Relaxed structures from a DFT study of Co(Me-amd)2 adsorbed on Co/Si-terminated CoSi(100) precovered with 10.2 H per nm²

They can include metastable forms and reference structures, such as a clean host or a free molecule. Learned potentials proposed many of the starting structures, and made any amorphous part.

A slab (C8Co65H34N4Si64), relaxed in rev-vdW-DF2 with the first 64 atoms held:
175
Lattice="12.4992 0 0 0 12.4992 0 0 0 25" pbc="T T F"
Co 0 2.219 6
Co 6.25 2.219 6
Co 3.125 5.344 6
Co 9.374 5.344 6
Co 0 8.469 6
Co 6.25 8.469 6
Co 3.125 11.594 6
Co 9.374 11.594 6
Si 0.983 0 6.055
Si 7.232 0 6.055
Si 4.107 3.125 6.055
Si 10.357 3.125 6.055
Si 0.983 6.25 6.055
Si 7.232 6.25 6.055
Si 4.107 9.374 6.055
Si 10.357 9.374 6.055
Si 4.687 0.58 6.874
Si 10.937 0.58 6.874
Co 2.468 1.562 6.929
Co 8.718 1.562 6.929
Si 1.562 3.704 6.874
Si 7.812 3.704 6.874
Co 5.593 4.687 6.929
Co 11.842 4.687 6.929
Si 4.687 6.829 6.874
Si 10.937 6.829 6.874
Co 2.468 7.812 6.929
Co 8.718 7.812 6.929
Si 1.562 9.954 6.874
Si 7.812 9.954 6.874
Co 5.593 10.937 6.929
Co 11.842 10.937 6.929
Co 4.687 2.468 8.21
Co 10.937 2.468 8.21
Co 1.562 5.593 8.21
Co 7.812 5.593 8.21
Co 4.687 8.718 8.21
Co 10.937 8.718 8.21
Co 1.562 11.842 8.21
Co 7.812 11.842 8.21
Si 0.58 1.562 8.264
Si 6.829 1.562 8.264
Si 3.704 4.687 8.264
Si 9.954 4.687 8.264
Si 0.58 7.812 8.264
Si 6.829 7.812 8.264
Si 3.704 10.937 8.264
Si 9.954 10.937 8.264
Co 5.344 0 9.139
Co 11.594 0 9.139
Si 3.125 0.983 9.084
Si 9.374 0.983 9.084
Co 2.219 3.125 9.139
Co 8.469 3.125 9.139
Si 0 4.107 9.084
Si 6.25 4.107 9.084
Co 5.344 6.25 9.139
Co 11.594 6.25 9.139
Si 3.125 7.232 9.084
Si 9.374 7.232 9.084
Co 2.219 9.374 9.139
Co 8.469 9.374 9.139
Si 0 10.357 9.084
Si 6.25 10.357 9.084
Co 0.019 2.225 10.446
Co 6.263 2.215 10.406
Co 3.143 5.335 10.425
Co 9.368 5.345 10.434
Co 6.248 8.444 10.416
Co 12.488 8.472 10.426
Co 3.124 11.588 10.42
Co 9.377 11.588 10.435
Si 0.988 0.014 10.497
Si 4.116 3.124 10.472
Si 10.367 3.136 10.492
Si 0.987 6.248 10.469
Si 7.227 6.237 10.499
Si 4.109 9.366 10.46
Si 10.356 9.395 10.497
Si 7.24 12.497 10.481
Si 4.705 0.533 11.279
Si 10.957 0.577 11.29
Si 1.589 3.687 11.316
Si 7.821 3.705 11.288
Si 4.704 6.783 11.306
Si 10.932 6.838 11.28
Co 2.458 7.826 11.312
Si 1.557 9.953 11.277
Si 7.81 9.95 11.291
Co 5.619 10.893 11.298
Co 2.486 1.566 11.363
Co 8.741 1.561 11.355
Co 5.6 4.652 11.386
Co 11.842 4.704 11.369
Co 8.709 7.81 11.385
Co 11.858 10.947 11.392
Co 4.712 2.418 12.556
Co 11.029 2.466 12.644
Co 1.602 5.592 12.578
Co 4.681 8.693 12.574
Co 7.819 11.86 12.632
Si 6.812 1.594 12.706
Co 7.798 5.579 12.678
Si 6.771 7.795 12.727
Co 10.969 8.709 12.651
Co 1.639 11.818 12.652
Si 0.656 1.512 12.833
Si 3.712 4.6 12.801
Si 9.936 4.672 12.782
Si 0.6 7.743 12.769
Si 3.749 10.856 12.757
Si 9.921 10.909 12.795
Si 3.146 7.162 13.393
Si 3.265 0.884 13.47
Si 9.475 0.902 13.466
Co 8.484 3.055 13.484
Si 0.095 4.085 13.485
Co 11.545 6.207 13.517
Si 9.419 7.156 13.495
Co 2.194 9.302 13.504
Co 8.38 9.323 13.536
Si 6.26 10.227 13.479
Si 0.081 10.28 13.521
Co 5.381 12.353 13.462
Co 11.569 12.449 13.527
Si 6.307 3.922 13.591
Co 5.293 6.143 13.588
Co 2.242 3.018 13.657
H 6.974 0.068 13.922
H 6.978 5.981 13.973
H 11.353 2.991 14.103
H 11.322 9.215 14.114
H 1.99 12.309 14.109
H 8.727 1.91 14.619
H 11.723 5.122 14.629
H 2.301 8.229 14.609
H 8.549 3.861 14.734
H 8.697 8.158 14.663
H 5.431 11.304 14.696
H 11.844 11.349 14.658
H 11.591 0.687 14.82
H 11.532 6.949 14.803
H 2.311 9.986 14.818
H 8.429 10.156 14.77
Co 3.853 4.598 15.341
H 5.774 1.7 15.379
N 5.731 3.801 15.396
N 5.208 6.046 15.54
N 2.532 3.151 15.621
H 4.556 8.033 15.7
H 3.527 1.337 16.035
H 0.773 6.792 15.978
C 6.001 2.522 16.074
N 2.207 5.254 16.126
C 1.65 4.083 16.205
C 5.585 4.917 16.229
C 5.074 7.285 16.312
H 1.795 1.323 16.424
C 2.708 1.944 16.441
H 7.064 2.458 16.354
H 12.423 2.829 16.419
H 6.079 7.68 16.538
C 1.593 6.464 16.64
H 2.335 7.268 16.68
C 0.383 3.705 16.901
H 12.161 4.533 16.884
H 5.367 2.411 16.963
H 4.527 7.138 17.257
H 2.943 2.206 17.49
C 6.099 4.957 17.636
H 7.111 5.403 17.634
H 1.191 6.306 17.655
H 0.585 3.443 17.955
H 6.175 3.959 18.076
H 5.464 5.573 18.282

A slab (C8Co65H34N4Si64), relaxed in rev-vdW-DF2 with the first 64 atoms held:
175
Lattice="12.4992 0 0 0 12.4992 0 0 0 25" pbc="T T F"
Co 0 2.219 6
Co 6.25 2.219 6
Co 3.125 5.344 6
Co 9.374 5.344 6
Co 0 8.469 6
Co 6.25 8.469 6
Co 3.125 11.594 6
Co 9.374 11.594 6
Si 0.983 0 6.055
Si 7.232 0 6.055
Si 4.107 3.125 6.055
Si 10.357 3.125 6.055
Si 0.983 6.25 6.055
Si 7.232 6.25 6.055
Si 4.107 9.374 6.055
Si 10.357 9.374 6.055
Si 4.687 0.58 6.874
Si 10.937 0.58 6.874
Co 2.468 1.562 6.929
Co 8.718 1.562 6.929
Si 1.562 3.704 6.874
Si 7.812 3.704 6.874
Co 5.593 4.687 6.929
Co 11.842 4.687 6.929
Si 4.687 6.829 6.874
Si 10.937 6.829 6.874
Co 2.468 7.812 6.929
Co 8.718 7.812 6.929
Si 1.562 9.954 6.874
Si 7.812 9.954 6.874
Co 5.593 10.937 6.929
Co 11.842 10.937 6.929
Co 4.687 2.468 8.21
Co 10.937 2.468 8.21
Co 1.562 5.593 8.21
Co 7.812 5.593 8.21
Co 4.687 8.718 8.21
Co 10.937 8.718 8.21
Co 1.562 11.842 8.21
Co 7.812 11.842 8.21
Si 0.58 1.562 8.264
Si 6.829 1.562 8.264
Si 3.704 4.687 8.264
Si 9.954 4.687 8.264
Si 0.58 7.812 8.264
Si 6.829 7.812 8.264
Si 3.704 10.937 8.264
Si 9.954 10.937 8.264
Co 5.344 0 9.139
Co 11.594 0 9.139
Si 3.125 0.983 9.084
Si 9.374 0.983 9.084
Co 2.219 3.125 9.139
Co 8.469 3.125 9.139
Si 0 4.107 9.084
Si 6.25 4.107 9.084
Co 5.344 6.25 9.139
Co 11.594 6.25 9.139
Si 3.125 7.232 9.084
Si 9.374 7.232 9.084
Co 2.219 9.374 9.139
Co 8.469 9.374 9.139
Si 0 10.357 9.084
Si 6.25 10.357 9.084
Co 0.022 2.229 10.441
Co 6.269 2.208 10.416
Co 3.145 5.337 10.424
Co 9.375 5.345 10.424
Co 6.262 8.437 10.418
Co 12.495 8.47 10.426
Co 3.14 11.592 10.412
Co 9.379 11.589 10.429
Si 0.995 0.029 10.481
Si 4.115 3.12 10.477
Si 10.371 3.131 10.482
Si 7.228 6.238 10.496
Si 0.991 6.259 10.47
Si 4.115 9.368 10.47
Si 10.356 9.378 10.491
Si 7.234 12.489 10.491
Si 4.706 0.544 11.289
Si 10.962 0.601 11.279
Si 1.591 3.705 11.309
Si 7.823 3.697 11.28
Si 4.701 6.794 11.302
Si 10.935 6.854 11.276
Co 2.441 7.854 11.344
Si 7.802 9.929 11.292
Si 1.564 9.971 11.265
Co 5.614 10.888 11.327
Co 2.46 1.583 11.369
Co 8.733 1.564 11.373
Co 5.6 4.654 11.375
Co 11.837 4.711 11.354
Co 8.712 7.814 11.39
Co 11.833 10.974 11.378
Co 4.704 2.43 12.573
Co 10.994 2.458 12.629
Co 7.797 5.539 12.63
Co 1.59 5.604 12.581
Co 4.692 8.694 12.579
Co 1.578 11.828 12.574
Co 7.848 11.82 12.641
Si 6.8 1.627 12.719
Si 9.937 4.707 12.716
Co 10.955 8.736 12.663
Si 9.931 10.926 12.704
Si 3.704 4.603 12.795
Si 6.779 7.724 12.779
Si 0.569 7.754 12.776
Si 3.704 10.931 12.79
Si 0.641 1.538 12.934
Si 0.094 4.071 13.447
Si 3.156 7.139 13.399
Si 3.232 0.882 13.455
Si 9.427 0.857 13.472
Co 11.526 6.21 13.53
Si 9.379 7.085 13.489
Si 6.281 10.207 13.487
Si 0.064 10.265 13.463
Co 5.398 12.374 13.46
Co 8.555 3.044 13.555
Si 6.325 3.99 13.609
Co 5.276 6.13 13.563
Co 8.453 9.284 13.597
Co 2.223 9.352 13.605
Co 11.6 12.445 13.647
Co 2.244 3.039 13.679
H 6.999 0.072 13.898
H 10.191 3.095 13.936
H 10.124 9.386 13.943
H 0.03 0.763 14.55
H 3.166 10.185 14.468
H 8.628 1.82 14.634
H 11.728 5.063 14.611
H 2.504 8.182 14.625
H 10.601 0.356 14.744
H 8.604 8.085 14.679
H 1.284 9.746 14.742
H 5.53 11.228 14.675
H 11.861 11.232 14.676
H 8.434 3.831 14.812
H 11.534 6.992 14.798
H 8.226 10.026 14.871
Co 3.892 4.63 15.34
H 5.785 1.699 15.392
N 5.744 3.799 15.402
N 5.307 6.057 15.498
N 2.564 3.199 15.64
H 4.733 8.071 15.62
H 3.538 1.372 16.039
H 0.826 6.853 15.997
C 6.006 2.525 16.086
N 2.252 5.307 16.138
C 1.691 4.139 16.224
C 5.629 4.928 16.217
C 5.199 7.31 16.255
H 7.066 2.462 16.376
H 12.447 2.907 16.42
H 1.815 1.384 16.46
C 2.737 1.992 16.459
H 6.211 7.665 16.515
C 1.643 6.517 16.658
H 2.391 7.316 16.704
C 0.417 3.772 16.913
H 12.206 4.608 16.898
H 5.368 2.417 16.972
H 4.611 7.193 17.179
H 2.994 2.253 17.504
C 6.143 4.963 17.624
H 7.218 5.219 17.607
H 1.239 6.356 17.672
H 0.611 3.498 17.965
H 6.036 3.995 18.123
H 5.626 5.719 18.224

A slab (C8Co65H34N4Si64), relaxed in rev-vdW-DF2 with the first 64 atoms held:
175
Lattice="12.4992 0 0 0 12.4992 0 0 0 25" pbc="T T F"
Co 0 2.219 6
Co 6.25 2.219 6
Co 3.125 5.344 6
Co 9.374 5.344 6
Co 0 8.469 6
Co 6.25 8.469 6
Co 3.125 11.594 6
Co 9.374 11.594 6
Si 0.983 0 6.055
Si 7.232 0 6.055
Si 4.107 3.125 6.055
Si 10.357 3.125 6.055
Si 0.983 6.25 6.055
Si 7.232 6.25 6.055
Si 4.107 9.374 6.055
Si 10.357 9.374 6.055
Si 4.687 0.58 6.874
Si 10.937 0.58 6.874
Co 2.468 1.562 6.929
Co 8.718 1.562 6.929
Si 1.562 3.704 6.874
Si 7.812 3.704 6.874
Co 5.593 4.687 6.929
Co 11.842 4.687 6.929
Si 4.687 6.829 6.874
Si 10.937 6.829 6.874
Co 2.468 7.812 6.929
Co 8.718 7.812 6.929
Si 1.562 9.954 6.874
Si 7.812 9.954 6.874
Co 5.593 10.937 6.929
Co 11.842 10.937 6.929
Co 4.687 2.468 8.21
Co 10.937 2.468 8.21
Co 1.562 5.593 8.21
Co 7.812 5.593 8.21
Co 4.687 8.718 8.21
Co 10.937 8.718 8.21
Co 1.562 11.842 8.21
Co 7.812 11.842 8.21
Si 0.58 1.562 8.264
Si 6.829 1.562 8.264
Si 3.704 4.687 8.264
Si 9.954 4.687 8.264
Si 0.58 7.812 8.264
Si 6.829 7.812 8.264
Si 3.704 10.937 8.264
Si 9.954 10.937 8.264
Co 5.344 0 9.139
Co 11.594 0 9.139
Si 3.125 0.983 9.084
Si 9.374 0.983 9.084
Co 2.219 3.125 9.139
Co 8.469 3.125 9.139
Si 0 4.107 9.084
Si 6.25 4.107 9.084
Co 5.344 6.25 9.139
Co 11.594 6.25 9.139
Si 3.125 7.232 9.084
Si 9.374 7.232 9.084
Co 2.219 9.374 9.139
Co 8.469 9.374 9.139
Si 0 10.357 9.084
Si 6.25 10.357 9.084
Co 0 2.221 10.428
Co 6.286 2.22 10.427
Co 3.129 5.337 10.429
Co 9.371 5.329 10.432
Co 0.008 8.462 10.414
Co 6.242 8.463 10.421
Co 3.127 11.589 10.422
Co 9.391 11.597 10.417
Si 0.978 0.006 10.474
Si 7.242 0.018 10.482
Si 4.122 3.12 10.465
Si 10.356 3.114 10.506
Si 7.237 6.237 10.479
Si 0.992 6.263 10.503
Si 4.102 9.373 10.495
Si 10.364 9.388 10.471
Si 4.704 0.563 11.264
Si 10.935 0.569 11.323
Co 2.462 1.577 11.338
Si 1.564 3.705 11.286
Si 7.848 3.687 11.326
Co 5.618 4.677 11.334
Si 4.681 6.801 11.301
Si 10.948 6.818 11.267
Co 8.717 7.821 11.342
Si 1.553 9.943 11.291
Si 7.821 9.947 11.268
Co 11.828 10.938 11.342
Co 8.725 1.554 11.385
Co 11.851 4.685 11.363
Co 2.494 7.806 11.389
Co 5.584 10.935 11.365
Co 4.721 2.414 12.555
Co 10.941 2.449 12.642
Co 10.938 8.704 12.564
Co 1.56 11.85 12.583
Co 7.809 11.784 12.56
Si 3.745 4.57 12.747
Co 1.647 5.574 12.658
Co 7.803 5.615 12.653
Si 6.849 7.785 12.677
Co 4.766 8.687 12.661
Si 0.559 1.508 12.769
Si 9.94 4.63 12.793
Si 0.553 7.825 12.785
Si 3.658 10.922 12.767
Si 6.871 1.485 12.895
Si 9.969 10.896 12.882
Si 3.166 0.891 13.429
Si 6.302 3.928 13.415
Si 9.466 7.104 13.432
Co 2.213 3.046 13.527
Si 0.06 4.001 13.461
Co 11.578 6.217 13.498
Co 2.198 9.338 13.511
Si 0.054 10.298 13.482
Si 6.264 10.318 13.511
Co 5.277 12.444 13.522
Co 11.597 12.394 13.539
Si 9.383 0.761 13.564
Co 8.454 3.06 13.597
Co 5.33 6.1 13.552
Si 3.207 7.188 13.552
Co 8.456 9.281 13.61
H 6.972 6.329 13.953
H 2.038 6.088 14.135
H 5.109 9.181 14.135
H 9.394 10.105 14.498
H 2.533 1.966 14.644
H 5.47 4.939 14.62
H 11.885 5.103 14.594
H 8.741 8.097 14.646
H 5.222 0.798 14.74
H 11.7 7.017 14.748
H 2.444 8.253 14.674
H 7.438 9.658 14.705
H 2.413 10.198 14.709
H 5.462 11.346 14.658
H 2.334 3.789 14.809
H 4.56 6.651 14.763
N 11.451 0.395 15.44
H 7.084 0.229 15.5
N 9.171 0.174 15.453
Co 10.08 1.893 15.503
H 0.888 1.169 15.598
N 8.696 3.244 15.627
H 6.803 2.384 15.986
C 7.912 12.413 16.142
C 10.333 0.083 16.195
C 0.211 0.532 16.179
N 10.783 3.539 16.233
C 9.63 4.133 16.207
H 8.406 5.882 16.204
H 7.809 11.329 16.313
H 0.694 12.047 16.305
C 7.452 3.159 16.407
H 0.368 3.688 16.384
H 6.9 4.114 16.365
H 10.107 6.168 16.67
C 9.263 5.47 16.757
C 11.964 4.036 16.906
H 11.989 5.136 16.948
H 7.848 0.443 17.105
H 0.059 1.003 17.165
H 10.328 10.795 17.345
H 7.657 2.919 17.468
C 10.378 11.886 17.521
H 8.98 5.398 17.821
H 11.99 3.64 17.936
H 11.308 12.097 18.056
H 9.534 12.164 18.162

A slab (C8Co65H34N4Si64), relaxed in rev-vdW-DF2 with the first 64 atoms held:
175
Lattice="12.4992 0 0 0 12.4992 0 0 0 25" pbc="T T F"
Co 0 2.219 6
Co 6.25 2.219 6
Co 3.125 5.344 6
Co 9.374 5.344 6
Co 0 8.469 6
Co 6.25 8.469 6
Co 3.125 11.594 6
Co 9.374 11.594 6
Si 0.983 0 6.055
Si 7.232 0 6.055
Si 4.107 3.125 6.055
Si 10.357 3.125 6.055
Si 0.983 6.25 6.055
Si 7.232 6.25 6.055
Si 4.107 9.374 6.055
Si 10.357 9.374 6.055
Si 4.687 0.58 6.874
Si 10.937 0.58 6.874
Co 2.468 1.562 6.929
Co 8.718 1.562 6.929
Si 1.562 3.704 6.874
Si 7.812 3.704 6.874
Co 5.593 4.687 6.929
Co 11.842 4.687 6.929
Si 4.687 6.829 6.874
Si 10.937 6.829 6.874
Co 2.468 7.812 6.929
Co 8.718 7.812 6.929
Si 1.562 9.954 6.874
Si 7.812 9.954 6.874
Co 5.593 10.937 6.929
Co 11.842 10.937 6.929
Co 4.687 2.468 8.21
Co 10.937 2.468 8.21
Co 1.562 5.593 8.21
Co 7.812 5.593 8.21
Co 4.687 8.718 8.21
Co 10.937 8.718 8.21
Co 1.562 11.842 8.21
Co 7.812 11.842 8.21
Si 0.58 1.562 8.264
Si 6.829 1.562 8.264
Si 3.704 4.687 8.264
Si 9.954 4.687 8.264
Si 0.58 7.812 8.264
Si 6.829 7.812 8.264
Si 3.704 10.937 8.264
Si 9.954 10.937 8.264
Co 5.344 0 9.139
Co 11.594 0 9.139
Si 3.125 0.983 9.084
Si 9.374 0.983 9.084
Co 2.219 3.125 9.139
Co 8.469 3.125 9.139
Si 0 4.107 9.084
Si 6.25 4.107 9.084
Co 5.344 6.25 9.139
Co 11.594 6.25 9.139
Si 3.125 7.232 9.084
Si 9.374 7.232 9.084
Co 2.219 9.374 9.139
Co 8.469 9.374 9.139
Si 0 10.357 9.084
Si 6.25 10.357 9.084
Co 0.032 2.233 10.431
Co 6.267 2.209 10.414
Co 3.146 5.338 10.428
Co 9.372 5.344 10.437
Co 6.258 8.442 10.415
Co 12.494 8.468 10.425
Co 3.139 11.589 10.412
Co 9.377 11.586 10.43
Si 0.995 0.028 10.478
Si 4.114 3.123 10.478
Si 10.372 3.141 10.481
Si 7.227 6.231 10.5
Si 0.991 6.255 10.473
Si 4.112 9.37 10.469
Si 10.356 9.377 10.491
Si 7.235 12.489 10.491
Si 4.703 0.541 11.286
Si 10.963 0.598 11.269
Si 1.591 3.702 11.315
Si 7.823 3.701 11.283
Si 4.702 6.794 11.303
Si 10.933 6.842 11.284
Co 2.442 7.852 11.344
Si 7.809 9.945 11.29
Si 1.561 9.969 11.264
Co 5.617 10.89 11.328
Co 2.462 1.579 11.364
Co 8.732 1.561 11.353
Co 5.596 4.655 11.39
Co 11.839 4.714 11.356
Co 8.71 7.809 11.392
Co 11.831 10.973 11.374
Co 4.695 2.42 12.569
Co 10.999 2.445 12.584
Co 1.589 5.597 12.589
Co 4.684 8.698 12.582
Co 1.575 11.826 12.571
Si 6.8 1.602 12.721
Co 7.799 5.545 12.67
Si 6.773 7.802 12.723
Co 10.96 8.74 12.657
Si 9.933 10.945 12.716
Co 7.853 11.845 12.657
Si 3.708 4.604 12.816
Si 9.966 4.618 12.822
Si 0.57 7.756 12.772
Si 3.7 10.931 12.79
Si 0.633 1.534 12.92
Si 0.072 4.054 13.449
Si 3.149 7.141 13.401
Si 3.226 0.879 13.453
Si 9.452 0.929 13.469
Co 8.492 3.04 13.502
Co 11.542 6.21 13.537
Si 9.411 7.076 13.476
Si 6.282 10.223 13.492
Si 0.062 10.267 13.461
Co 5.392 12.368 13.466
Si 6.299 3.924 13.59
Co 5.303 6.166 13.582
Co 8.448 9.287 13.584
Co 2.222 9.352 13.607
Co 2.238 3.027 13.67
Co 11.603 12.442 13.653
H 6.989 0.072 13.919
H 10.129 9.375 13.934
H 6.984 5.98 13.961
H 3.16 10.188 14.472
H 0.031 0.763 14.551
H 8.665 1.922 14.637
H 11.762 5.098 14.631
H 2.493 8.178 14.627
H 8.601 3.85 14.746
H 8.613 8.045 14.65
H 1.278 9.744 14.742
H 5.519 11.233 14.686
H 11.859 11.235 14.681
H 10.617 0.35 14.754
H 11.491 6.98 14.808
H 8.228 10.029 14.861
H 5.803 1.713 15.389
N 5.73 3.814 15.394
Co 3.866 4.625 15.371
N 5.233 6.065 15.541
N 2.545 3.176 15.64
H 4.586 8.053 15.693
H 3.534 1.356 16.036
H 0.805 6.833 15.966
C 6.007 2.542 16.083
N 2.214 5.277 16.148
C 1.661 4.104 16.223
C 5.607 4.934 16.228
C 5.105 7.308 16.307
H 1.805 1.345 16.435
H 7.065 2.496 16.383
H 12.417 2.869 16.389
C 2.72 1.963 16.451
H 6.11 7.705 16.53
C 1.592 6.486 16.656
H 2.343 7.279 16.741
C 0.385 3.723 16.901
H 12.173 4.558 16.903
H 5.361 2.427 16.962
H 4.555 7.167 17.252
H 2.96 2.217 17.501
C 6.15 4.936 17.625
H 7.255 4.969 17.58
H 1.147 6.318 17.651
H 0.577 3.426 17.948
H 5.867 4.034 18.178
H 5.807 5.808 18.189

A slab (C8Co65H34N4Si64, net moment 1.1 μB), relaxed in rev-vdW-DF2 with the first 64 atoms held:
175
Lattice="12.4992 0 0 0 12.4992 0 0 0 25" pbc="T T F"
Co 0 2.219 6
Co 6.25 2.219 6
Co 3.125 5.344 6
Co 9.374 5.344 6
Co 0 8.469 6
Co 6.25 8.469 6
Co 3.125 11.594 6
Co 9.374 11.594 6
Si 0.983 0 6.055
Si 7.232 0 6.055
Si 4.107 3.125 6.055
Si 10.357 3.125 6.055
Si 0.983 6.25 6.055
Si 7.232 6.25 6.055
Si 4.107 9.374 6.055
Si 10.357 9.374 6.055
Si 4.687 0.58 6.874
Si 10.937 0.58 6.874
Co 2.468 1.562 6.929
Co 8.718 1.562 6.929
Si 1.562 3.704 6.874
Si 7.812 3.704 6.874
Co 5.593 4.687 6.929
Co 11.842 4.687 6.929
Si 4.687 6.829 6.874
Si 10.937 6.829 6.874
Co 2.468 7.812 6.929
Co 8.718 7.812 6.929
Si 1.562 9.954 6.874
Si 7.812 9.954 6.874
Co 5.593 10.937 6.929
Co 11.842 10.937 6.929
Co 4.687 2.468 8.21
Co 10.937 2.468 8.21
Co 1.562 5.593 8.21
Co 7.812 5.593 8.21
Co 4.687 8.718 8.21
Co 10.937 8.718 8.21
Co 1.562 11.842 8.21
Co 7.812 11.842 8.21
Si 0.58 1.562 8.264
Si 6.829 1.562 8.264
Si 3.704 4.687 8.264
Si 9.954 4.687 8.264
Si 0.58 7.812 8.264
Si 6.829 7.812 8.264
Si 3.704 10.937 8.264
Si 9.954 10.937 8.264
Co 5.344 0 9.139
Co 11.594 0 9.139
Si 3.125 0.983 9.084
Si 9.374 0.983 9.084
Co 2.219 3.125 9.139
Co 8.469 3.125 9.139
Si 0 4.107 9.084
Si 6.25 4.107 9.084
Co 5.344 6.25 9.139
Co 11.594 6.25 9.139
Si 3.125 7.232 9.084
Si 9.374 7.232 9.084
Co 2.219 9.374 9.139
Co 8.469 9.374 9.139
Si 0 10.357 9.084
Si 6.25 10.357 9.084
Co 0.013 2.221 10.421
Co 6.252 2.223 10.426
Co 3.136 5.346 10.416
Co 9.383 5.346 10.419
Co 0.012 8.472 10.418
Co 6.263 8.464 10.418
Co 3.132 11.598 10.42
Co 9.389 11.597 10.416
Si 0.989 0.009 10.498
Si 7.233 0.006 10.485
Si 4.103 3.119 10.505
Si 10.361 3.131 10.489
Si 0.986 6.257 10.484
Si 7.235 6.254 10.491
Si 4.111 9.377 10.485
Si 10.362 9.38 10.486
Si 4.682 0.562 11.308
Si 10.948 0.572 11.288
Si 1.573 3.692 11.284
Si 7.82 3.695 11.289
Si 4.696 6.815 11.288
Si 10.945 6.821 11.288
Si 1.572 9.947 11.288
Si 7.824 9.937 11.284
Co 5.599 10.924 11.345
Co 2.468 1.549 11.393
Co 8.713 1.565 11.362
Co 5.587 4.685 11.366
Co 11.834 4.694 11.356
Co 2.466 7.813 11.358
Co 8.716 7.811 11.367
Co 11.845 10.937 11.359
Co 4.693 2.438 12.619
Co 10.965 2.455 12.592
Co 1.591 5.584 12.58
Co 7.838 5.57 12.595
Co 4.721 8.695 12.583
Co 10.967 8.7 12.59
Co 1.601 11.825 12.602
Co 7.853 11.814 12.572
Si 6.826 1.517 12.823
Si 3.702 4.639 12.829
Si 9.95 4.632 12.841
Si 0.581 7.763 12.832
Si 6.829 7.755 12.84
Si 3.715 10.898 12.819
Si 9.956 10.878 12.825
Si 0.588 1.508 12.854
Si 9.444 0.886 13.468
Co 8.454 3.043 13.549
Co 2.197 3.07 13.516
Si 0.069 4.026 13.455
Si 6.312 4.01 13.476
Co 5.329 6.175 13.546
Co 11.583 6.179 13.542
Si 3.196 7.149 13.474
Si 9.45 7.139 13.476
Co 2.222 9.311 13.521
Co 8.46 9.296 13.547
Si 0.075 10.271 13.473
Si 6.329 10.26 13.466
Co 5.388 12.415 13.485
Co 11.578 12.435 13.517
Si 3.192 0.872 13.645
H 5.749 0.815 14.612
H 5.589 11.306 14.627
H 11.811 11.321 14.641
H 11.782 0.799 14.707
H 8.672 1.935 14.668
H 2.287 2.044 14.68
H 5.565 5.08 14.668
H 11.822 5.081 14.661
H 2.437 8.207 14.658
H 8.695 8.195 14.668
H 2.423 10.187 14.701
H 8.599 3.838 14.797
H 2.31 3.859 14.765
H 5.458 6.964 14.799
H 11.71 6.968 14.795
H 8.564 10.088 14.802
H 3.893 3.511 16.104
H 4.2 9.869 16.169
Co 2.577 0.404 16.442
H 12.058 2.94 16.354
N 0.958 1.389 16.676
N 4.083 1.524 16.693
H 5.499 3.091 16.746
H 1.23 3.451 16.663
H 12.369 10.025 16.714
N 1.105 11.743 16.713
N 4.14 11.887 16.714
H 1.614 9.723 16.769
C 4.879 0.478 16.942
C 0.466 2.716 16.948
C 4.417 2.911 16.864
C 0.29 0.272 16.972
H 6.798 1.432 17.005
C 4.514 10.527 16.996
H 6.86 12.155 16.991
C 0.825 10.39 17.135
H 5.604 10.419 17.122
H 10.886 11.803 17.138
H 10.827 1.08 17.291
C 6.309 0.523 17.38
C 11.409 0.183 17.54
H 4.115 3.285 17.861
H 4.029 10.161 17.919
H 0.221 2.864 18.016
H 0.767 10.298 18.236
H 6.39 0.52 18.48
H 11.444 0.085 18.639
